DFT results

compound; space group; method; electrons per atom (filled shells, As 4s); band centre from the Fermi level (filled shells, As 4s) [eV]; electrons per atom (filled shells, As 4p); band centre from the Fermi level (filled shells, As 4p) [eV]
IrSnAs (iridium tin arsenide); P21/c, monoclinic; DFT-r2SCAN; 1.7; -11.23; 3.4; -3.68